1. structural model 2 of the Si(001)/SiO₂ interface, Si dangling bond (backed by three Si, a centre of the Pb family) near the interface, 1.1 Å into the Si from interface 1, total charge -1, reaction: Si-H → H in one of that atom's back bonds: r2SCAN + harmonic transition-state theory (remark: one path at one site in one model; a carrier stays in the bands, so the reacting atoms have another charge; only H's modes are counted, with one too many at the saddle; no tunnelling; the same calculation in HSE06 missed its lab check) kinetic isotope effect on the forward rate, hydrogen over deuterium (at 125 °C) 1.2, kinetic isotope effect on the forward rate, hydrogen over deuterium (at 400 °C) 1.1, kinetic isotope effect on the reverse rate, hydrogen over deuterium (at 125 °C) 0.9, kinetic isotope effect on the reverse rate, hydrogen over deuterium (at 400 °C) 1.0
2. near-interfacial V_O in Si₀.₇₅Ge₀.₂₅(001)/SiO₂/HfO₂ (Si₀.₇₅Ge₀.₂₅ pseudomorphic to Si), 0.3 Å into the Si0.75Ge0.25 from interface 1, the upper (001) face of Si0.75Ge0.25 against SiO2, total charge 0, reaction: Si-Si + H2S → Si-SH + H-Si: r2SCAN + harmonic transition-state theory (remark: one path at one site in one model; an end point may not be fully relaxed; more than one step, with one saddle converged; only H's modes are counted; no tunnelling; not checked against measurements) kinetic isotope effect on the forward rate, hydrogen over deuterium (at 125 °C) 3.5, kinetic isotope effect on the forward rate, hydrogen over deuterium (at 400 °C) 2.2
3. Si DB backed by three O atoms near the Si₀.₇₅Ge₀.₂₅(110)/SiO₂ interface, Si₀.₇₅Ge₀.₂₅ strained to Si, 4.3 Å into the amorphous SiO2 from interface 2, total charge 0, reaction: Si-H + H2O → Si-OH + H2: r2SCAN + harmonic transition-state theory (remark: one path at one site in one model; may include a change elsewhere in the stack; only H's modes are counted; no tunnelling; not checked against measurements) kinetic isotope effect on the forward rate, hydrogen over deuterium (at 125 °C) 4.7, kinetic isotope effect on the forward rate, hydrogen over deuterium (at 400 °C) 2.7, kinetic isotope effect on the reverse rate, hydrogen over deuterium (at 125 °C) 1.7, kinetic isotope effect on the reverse rate, hydrogen over deuterium (at 400 °C) 1.8
4. pristine Si–O bond near the a-HfO₂/a-SiO₂ interface (structural model 2), 0.7 Å into the amorphous SiO2 from interface 1, total charge 0, reaction: Si-O + H2 → Si-H + H-O: r2SCAN + harmonic transition-state theory (remark: one path at one site in one model; an end point may not be fully relaxed; may include a change elsewhere in the stack; only H's modes are counted; no tunnelling; not checked against measurements) kinetic isotope effect on the forward rate, hydrogen over deuterium (at 125 °C) 1.0, kinetic isotope effect on the forward rate, hydrogen over deuterium (at 400 °C) 1.3, kinetic isotope effect on the reverse rate, hydrogen over deuterium (at 125 °C) 2.8, kinetic isotope effect on the reverse rate, hydrogen over deuterium (at 400 °C) 2.0
5. oxygen vacancy close to the interface between amorphous SiO₂ and (2̄01) β-Ga₂O₃, 1.7 Å into the β-Ga2O3 from interface 1, total charge +1, reaction: H in the O vacancy → the vacancy + H on a nearby anion: r2SCAN + harmonic transition-state theory (remark: one path at one site in one model; only H's modes are counted; no tunnelling; not checked against measurements) kinetic isotope effect on the forward rate, hydrogen over deuterium (at 125 °C) 1.9, kinetic isotope effect on the forward rate, hydrogen over deuterium (at 400 °C) 1.6, kinetic isotope effect on the reverse rate, hydrogen over deuterium (at 125 °C) 4.2, kinetic isotope effect on the reverse rate, hydrogen over deuterium (at 400 °C) 2.4
6. oxygen vacancy near the a-SiO₂/a-InGaZnO₄ interface (model 2), 0.5 Å into the amorphous InGaZnO4 from interface 2, total charge 0, reaction: the O vacancy + H2 → 2 H on its cations: r2SCAN + harmonic transition-state theory (remark: one path at one site in one model; only H's modes are counted; no tunnelling; not checked against measurements) kinetic isotope effect on the forward rate, hydrogen over deuterium (at 125 °C) 2.6, kinetic isotope effect on the forward rate, hydrogen over deuterium (at 400 °C) 2.3, kinetic isotope effect on the reverse rate, hydrogen over deuterium (at 125 °C) 2.0, kinetic isotope effect on the reverse rate, hydrogen over deuterium (at 400 °C) 1.7